Calculated properties

orthorhombic MnCl (manganese(I) chloride) (space group #63) by r2SCAN+U+rVV10 -> maximum atomic magnetic moment μ_max 4.51 μB, μ_0M_s 0.00 T, energy of the lowest non-ferromagnetic order relative to the ferromagnetic state -223 meV per magnetic atom
tetragonal CrMn6O7 (space group #119) by DFT (r2SCAN) -> maximum atomic magnetic moment μ_max 3.85 μB, μ_0M_s 0.00 T, absolute spin polarisation at the Fermi level 0.0 %, energy of the lowest non-ferromagnetic order relative to the ferromagnetic state -275 meV per magnetic atom